Simulation summary

Task: estimate the r²SCAN result for the junction of two C54 TiSi2(001) slabs with an interlayer of 6.8 boron atoms per nm² (listed from the bottom up, close-packed rows parallel, with a the shortest axis and c the longest) (remark: an idealized interface; a lower structure may exist).
Answer: Q_Bader/A of the B -16.4 e/nm²